{"compound": "monoclinic Si3GeO8", "space_group": "No. 5", "method": "revPBE+D3(BJ)", "remark": "doubtful: it includes the strain energy of another functional's geometry", "energy of mixing from SiO2 and GeO2 in the P41212 structure [meV/atom]": 5.184}
{"compound": "monoclinic SiGe3O8", "space_group": "No. 5", "method": "PBE+D3", "remark": "doubtful: it includes the strain energy of another functional's geometry", "energy of mixing from SiO2 and GeO2 in the P41212 structure [meV/atom]": 4.683}